A C atom (bonded to O and Co; one of 6 alike) of gaseous dicobalt hexacarbonyl tert-butylacetylene (CCTBA) (isolated molecule) was studied in PBEsol ΔSCF on r2SCAN+rVV10 geometries, where its vacuum-referenced C 1s core-level binding energy calibrated against one experimental peak equals 293.17 eV and its C 1s chemical shift referenced to the carbon atom bonded to 4 H in the free CH₄ molecule equals 2.33 eV.
Mo_Hf in monoclinic HfO₂ in No. 14 (charge -2, spin 1, about C1 symmetry, nucleus: O with 3 Hf at 2.11 to 2.19 Å and 1 Mo at 2.36 Å, 2.36 Å from the atom with the most spin) was studied in r2SCAN on HSE06 geometries (remark: this charge is never the stable one), where its ¹⁷O quadrupole coupling constant equals -0.91 MHz and its atomic spin population (Voronoi partitioning) equals 0.044 electrons.
SiF2I2 adsorbed on Si-terminated tetragonal MoSi2(112) was studied in r2SCAN+rVV10//rev-vdW-DF2 (remark: the same calculation in rev-vdW-DF2 missed its lab check), where its E_ads (negative if bound) equals -0.56 eV and its energy of formation from HF(g), SiH₄(g), HI(g) and H₂(g) equals -4.55 eV.
Within r2SCAN, an In atom (bonded to 5 O; to 6 O without the defect; 2.09 Å from the defect) at an O vacancy (charge +2; the missing O was bonded to 1 In, 1 Ga and 2 Zn; nearest metals Zn at 1.8 Å, In at 2.1 Å, Zn at 2.5 Å, Ga at 2.7 Å and Zn at 3.1 Å) in amorphous phase of In-Ga-Zn-O with 2:1:3 cation stoichiometry (remark: such values missed their lab check, which had only other elements; a learned potential made the glass; includes a lasting rearrangement of the glass) is found to have a C_Q(¹¹⁵In) of 87 MHz and a quadrupolar asymmetry parameter ηQ of 0.20.